Calculated properties

α-cristobalite SiO2(101) with 4.9 single silanols per nm², gain peak (mostly the O-H stretch of OH bonded to Si) in the infrared difference spectrum (after less before, reacting groups only, field normal to the surface, 20 cm-1 line width) of the step O-HfCl3* + H2O2 → O-HfCl2(OOH)* + HCl (earlier: HfCl4 binds at O-H and loses Cl as HCl), 1.6 nm² cell by r²SCAN+rVV10 (remark: such values missed their lab check in r2SCAN+rVV10; the product may have lower forms) -> harmonic wavenumber 3806 cm-1
monoclinic hafnium dioxide (P2₁/c), tin–carbon complex (Sn_Hf–C_O), O site with 3 Hf ligands, mean bond length 2.08 Å, net spin moment 2 μB when the charge is 0 and 1 μB when it is -1, metastable geometry at charge -1 by DFT (r2SCAN) (remark: one charge is never the lowest (negative U); the spin is unsure) -> mass-weighted displacement ΔQ between the charge states (0/-1) 2.47 amu^½ Å, largest displacement of an atom between the charge states (0/-1) 0.14 Å